First-principles data

compound & space group & theory & valence energy difference E(3+) − E(2+) [eV per ion] & volume reduction of the trivalent state relative to the divalent state [%] \\
\hline
YbTc$_{2}$ & P6$_{3}$/mmc & r2SCAN+U & -0.61 & 1.3 \\